DFT results

compound, space group, system, theory, result
GaAlN2, Pmn21, -, PBEsol, εs 9.4
W2MoO9, Cmmm, -, PBE, atomic volume 15.4 Å³ per atom
Hf3TiO8, "I-42m, no. 121", "neutral vacancy on the hafnium sublattice (VHf) (8-fold site), cell size N_atoms = 24", PBEsol, calculated energy of the lowest unoccupied state relative to the highest occupied state 0.000 eV
Ru2IrNiSi8, "P2/m, no. 10", -, LAK, calculated energy gap 0.00 eV